According to hybrid DFT (HSE06), cubic TaAlF$_6$ [Fm$\bar{3}$m] has a volume of 24.0 Å³ per atom.
At the PET-MAD-S 1.6+D3(BJ) (machine-learned potential) level, monoclinic AlSiS$_3$ [C2/m] (remark: doubtful: it relaxed to a cell whose proportions differ from the given one's by over 8%) shows a modulus of rigidity (Hill average) of 22.80 GPa, an E$_{Hill}$ of 56.04 GPa, a largest normal-mode wavenumber at the simulation cell's Brillouin-zone center of 584.1 cm-1 and a polycrystalline Poisson's ratio ν (Hill average) of 0.229.
At the optB86b-vdW level, rhombohedral Sc$_2$GeO$_4$ [R$\bar{3}$m] (remark: doubtful: it includes the strain energy of another functional's geometry) shows an enthalpy of formation of -2.23 eV/atom.
At the DFT (r2SCAN) level, rhombohedral SnB$_2$TiO$_6$ [R$\bar{3}$] shows a directional harmonic mean hole mass ⟨1/m$_h$*⟩⁻¹ of 1.095 m₀.